{"compound": "niobium disilicide (NbSi2)", "space_group": "P6_222", "system": "free-standing [2-1-10] nanowire (d = 0.48 nm), wire stoichiometry Nb2Si4, 6 atoms in the 1D unit cell, temperature 300 K, axial current flow", "method": "RPBE on rescaled r2SCAN geometries", "remark": "not checked against measurements; partly reconstructed from the ideal cut", "ballistic conductance at -0.2 eV relative to the Fermi level [G₀]": 0.995, "ballistic conductance at -0.1 eV relative to the Fermi level [G₀]": 0.843, "ballistic conductance at +0.1 eV relative to the Fermi level [G₀]": 1.29, "ballistic conductance at +0.2 eV relative to the Fermi level [G₀]": 3.14}
{"compound": "WSi2", "space_group": "I4/mmm", "system": "free-standing 0.77 nm diameter [001] nanowire, 27 atoms per repeat, as W9Si18, 300 K, current along the wire", "method": "RPBE on rescaled r2SCAN geometries", "remark": "not checked against measurements; the k-mesh may miscount a channel; run without spin, though it may be magnetic", "ballistic conductance at -0.2 eV relative to the Fermi level [G₀]": 6.60, "ballistic conductance at -0.1 eV relative to the Fermi level [G₀]": 7.95, "ballistic conductance at +0.1 eV relative to the Fermi level [G₀]": 5.29, "ballistic conductance at +0.2 eV relative to the Fermi level [G₀]": 4.47}